crystal & symmetry & functional & remark & result \\
\hline
Cr(SO$_4$)(OH) & C2/c, #15 & PBE & - & mass per unit volume 3.13 g/cc; energy relative to competing phases 0 meV per atom; atomization energy per atom 4.58 eV/atom \\
PdSBr$_2$ & P$\bar{1}$, #2 & r2SCAN+rVV10 & - & net magnetic moment μ 0.00 μ_B/atom \\
YAl$_2$Si$_2$ & P4/mmm, #123 & r2SCAN & - & mass per unit volume 3.67 g/cc; energy relative to competing phases 111 meV per atom; atomization energy per atom 4.43 eV/atom; DOS(E$_F$) 0.43 per eV per atom \\
GaVF$_4$ & C2/m, #12 & r2SCAN & - & calculated bandgap energy 1.67 eV \\
Ti$_3$Pt$_4$Sb$_4$ & I$\bar{4}$2m, #121 & r2SCAN & - & net magnetic moment μ 0.00 μ_B/atom \\
Cr$_5$O$_6$F$_6$ & C2/m, #12 & r2SCAN+U & - & V/N 10.3 Å³ per atom \\
Cu3VSe4 & P-43m & r2SCAN & - & electronic contribution to the dielectric constant from r2SCAN 8.02 \\
Ba$_2$RhIr$_2$B$_2$ & C2/m, #12 & r2SCAN & - & shear modulus μ 54 GPa; elastic modulus (E) 142 GPa \\
Ni$_4$CrCl$_{10}$ & P$\bar{1}$, #2 & r2SCAN+U+rVV10 & the magnetic order is undecided & net magnetic moment μ 0.00 μ_B/atom \\
Cs$_2$Hg$_3$Te$_2$O$_{10}$ & C2/m, #12 & HSE06 & - & calculated minimum direct energy gap 2.18 eV \\
YbCuBi & P6$_3$mc, #186 & r2SCAN & - & calculated bandgap energy 0.00 eV \\
ScSeF & I4/m, #87 & r2SCAN & - & V/N 19.0 Å³ per atom \\
LiMnBr3 & P6322 & r2SCAN+U+rVV10 & - & mass per unit volume 4.26 g/cc; energy relative to competing phases 43 meV per atom \\
CsCu$_3$S$_2$ & P$\bar{3}$m1, #164 & r2SCAN & - & net magnetic moment μ 0.00 μ_B/atom \\
Rb$_2$AgC$_3$ & R3m, #160 & r2SCAN & - & heat of formation 0.30 eV/atom \\
Ba$_2$VWO$_6$ & Fm$\bar{3}$m, #225 & r2SCAN+U & - & maximum local moment m$_{max}$ 1.58 Bohr magnetons; μ$_{0M}$ 0.00 T; energy of the lowest non-ferromagnetic order relative to the ferromagnetic state -24.9 meV per magnetic atom \\